Task: estimate the PET-OMAD-S (machine-learned potential) result for trigonal ordered Cd0.5Zn0.5S in P3m1 (-3% biaxial strain in the (11-20) plane, other dimensions held).
Answer: energy relative to the unstrained cell 20.18 meV/atom and mean in-plane stress, positive in tension -5.199 GPa

Q: What does DFT-r2SCAN give for trigonal Cd3SSeTe in P3m1 (+1.5% biaxial strain in the (0001) plane)?
A: The energy relative to the unstrained cell is 2.943 meV/atom and the mean in-plane stress, positive in tension is 1.200 GPa.

Q: What does DFT-PBEsol give for monoclinic Pb3Sn2S5 in C2/m (+1.12% shear strain between [100] and [010])?
A: The energy relative to the unstrained cell is 0.180 meV/atom and the shear stress is 0.212 GPa.

Task: estimate the PET-OMat-S+D3(BJ) (machine-learned potential) result for orthorhombic BaCaZr2O6 in Imm2 (+3% shear strain between [001] and [010]).
Answer: energy relative to the unstrained cell 3.204 meV/atom and shear stress 2.429 GPa

Task: estimate the rigid-ion Morse (force field) result for monoclinic ordered Sn0.25Ge0.75O2 in P2 (-2% uniaxial strain along [001]).
Answer: energy relative to the unstrained cell 4.591 meV/atom and uniaxial stress, positive in tension -7.414 GPa

Task: estimate the PET-OMat-S (machine-learned potential) result for Mo2N in R-3m (-1.5% biaxial strain in the (0001) plane).
Answer: energy relative to the unstrained cell 6.783 meV/atom and mean in-plane stress, positive in tension -5.910 GPa

Q: What does MEAM (force field) give for monoclinic Co3Cu2 in C2/m (-0.8% biaxial strain in the (100) plane)?
A: The energy relative to the unstrained cell is 1.049 meV/atom and the mean in-plane stress, positive in tension is -1.840 GPa.

Q: What does PET-MAD-S 1.6 (machine-learned potential) give for monoclinic SnSi3CGe3 in Cm (+3% biaxial strain in the (001) plane)?
A: The energy relative to the unstrained cell is 17.81 meV/atom and the mean in-plane stress, positive in tension is 4.706 GPa.

Q: What does PET-OMat-S (machine-learned potential) give for orthorhombic ScNbSn4 in F222 (+2% biaxial strain in the (010) plane)?
A: The energy relative to the unstrained cell is 10.04 meV/atom and the mean in-plane stress, positive in tension is 3.427 GPa.

Task: estimate the DFT-PBE result for tetragonal LiBGeO4 in I-4 (+3% shear strain between [110] and [001]).
Answer: energy relative to the unstrained cell 2.154 meV/atom and shear stress 2.220 GPa

Q: What does Stillinger-Weber (force field) give for monoclinic CdZnSSe in Cm (+1.5% biaxial strain in the (010) plane)?
A: The energy relative to the unstrained cell is 4.247 meV/atom and the mean in-plane stress, positive in tension is 1.898 GPa.

Q: What does DFT (LDA) give for orthorhombic cobalt monoboride (CoB) in Pnma (-2.4% uniaxial strain along [100])?
A: The energy relative to the unstrained cell is 4.544 meV/atom and the uniaxial stress, positive in tension is -8.410 GPa.